First-principles data

rev-vdW-DF2 run on CaSCl [C2/m] finished: volume = 23.2 Å³/atom
r2SCAN+D3(BJ) run on Fr3IrF6(110) slab [Fm-3m, cubic], 10.2 Å slab finished: ionization potential = 3.72 eV
r2SCAN+rVV10 run on CoCuAl(100) slab [P21/m, monoclinic], 3.8 Å slab (remark: doubtful: it includes the strain energy of another functional's geometry) finished: surface energy = 2.09 J/m2
r2SCAN+SOC run on Ru6Pt [R-3m, rhombohedral] finished: calculated band gap = 0.00 eV
TASK run on GaAl4P4As(010) slab [Cm, monoclinic], 7.8 Å slab finished: electron affinity = 3.82 eV
AM05 run on trigonal BaSi2 [P-3m1], neutral Ni interstitial, 54-atom cell, Si-rich (remark: doubtful: it includes the strain energy of another functional's geometry) finished: formation energy = 0.75 eV
HSE06 hybrid DFT run on Mg5Pt6Al [Immm, orthorhombic], V_{Mg}^0 (site 1 of 3), supercell of 24 atoms finished: density of states within about 0.4 eV of the Fermi level = 0.189 states/eV per atom
r2SCAN meta-GGA run on BaYCuNiO5 [P4mm, tetragonal], V_{Cu}^0, supercell of 36 atoms finished: density of states within about 0.4 eV of the Fermi level = 0.242 states/eV per atom, spin polarisation near the Fermi level = 53.98 %, net spin moment of the cell = 2.985 μB, largest spin moment on one atom = 1.063 μB
rVV10 run on RuRh4(001) slab [I4/m, tetragonal], 7.5 Å slab (remark: doubtful: it includes the strain energy of another functional's geometry) finished: surface energy = 2.86 J/m2
DFT (PBEsol) run on Ti4VGe3 [I4/mcm, tetragonal] finished: density of states within about 0.4 eV of the Fermi level = 0.873 states/eV per atom
HSE06 hybrid DFT run on PdNi3(010) slab [C2/m, monoclinic], 7.7 Å slab finished: calculated band gap = 0.00 eV
vdW-DF3-opt2 run on Hf6In2N [P-3m1], (0001) surface, 5.1 Å film finished: work function = 4.42 eV
rMS-RPBEl run on Zr2Te5S [Pm, monoclinic] finished: density of states within about 0.4 eV of the Fermi level = 0.200 states/eV per atom
DFT (PBEsol) run on Zr4PtAg [P4/mmm], Ni substituting for Pt, 1 in 4 finished: density of states within about 0.4 eV of the Fermi level = 0.660 states/eV per atom
PET-MAD-S 1.6 (machine-learned potential) run on PbCdSn2SeS3 [Cm, monoclinic] finished: shear modulus (Hill average) = 20.72 GPa, Young's modulus (Hill average) = 53.57 GPa, highest zone-centre vibration of the computed cell = 230.7 cm⁻¹, Poisson's ratio (Hill average) = 0.293, longitudinal speed of sound in a polycrystal = 3.412 km/s, transverse speed of sound in a polycrystal = 1.847 km/s
DFT (PBEsol) run on YRu4P2 [P42/mnm, tetragonal] finished: lowest optical phonon at the zone centre (negative if imaginary) = 73.98 cm⁻¹